DFT results

We ran r2SCAN on Cd-site Y in zinc-blende cadmium telluride (space group F-43m) (charge +1) (remark: such values missed their lab check, which had only other elements) and found that its initial-state EB(defective) − EB(pristine) for Te 3d, averaged over 3 atoms 2.9 Å from the defect center is 0.23 eV, its initial-state Te 3d BE shift vs. pristine bulk (one atom, 3.0 Å from defect center) is 0.23 eV and its initial-state EB(defective) − EB(pristine) for Cd 3d, averaged over 11 atoms 4.7 Å from the defect center is 0.30 eV.